tetragonal MnGaGe in #129 / r2SCAN / nearest neighbours (Ga–Ge): 2.50 Å / nearest neighbours (Mn–Ge): 2.61 Å
rhombohedral CuGeAsTe in #160 / r2SCAN+rVV10 / nearest neighbours (Cu–As): 2.34 Å / nearest neighbours (Cu–Te): 2.49 Å / nearest neighbours (Ge–As): 2.55 Å
monoclinic CaV₂O₄ in #11 / r2SCAN+U / nearest neighbours (V–O): 1.97 Å / nearest neighbours (Ca–O): 2.32 Å
Y2Cu2O5 in Pna21 / r2SCAN / nearest neighbours (Cu–O): 1.92 Å / nearest neighbours (Y–O): 2.22 Å
ZnGeO3 in Pnma / r2SCAN / nearest neighbours (Ge–O): 1.87 Å / nearest neighbours (Zn–O): 2.01 Å
hexagonal La₃WO₆(BO₃) in #173 / r2SCAN / nearest neighbours (B–O): 1.38 Å / nearest neighbours (W–O): 1.89 Å / nearest neighbours (La–O): 2.40 Å
tetragonal SrCuF₄ in #140 / r2SCAN / nearest neighbours (Cu–F): 1.89 Å / nearest neighbours (Sr–F): 2.49 Å
double perovskite YNMO / r2SCAN+U / nearest neighbours (Mn–O): 1.90 Å / nearest neighbours (Ni–O): 2.03 Å / nearest neighbours (Y–O): 2.24 Å
Mg2CdO3 in P-3m1 / r2SCAN / nearest neighbours (Mg–O): 2.12 Å / nearest neighbours (Cd–O): 2.32 Å
monoclinic indium niobate (InNbO₄) in #13 / r2SCAN / nearest neighbours (Nb–O): 1.88 Å / nearest neighbours (In–O): 2.12 Å
tetragonal Cd₄TeSe₂S in #121 / r2SCAN+rVV10 / nearest neighbours (Cd–S): 2.54 Å / nearest neighbours (Cd–Se): 2.65 Å / nearest neighbours (Cd–Te): 2.80 Å
6H-perovskite Ba₃BiIr₂O₉ / r2SCAN / nearest neighbours (Ir–O): 1.97 Å / nearest neighbours (Bi–O): 2.27 Å / nearest neighbours (Ba–O): 2.76 Å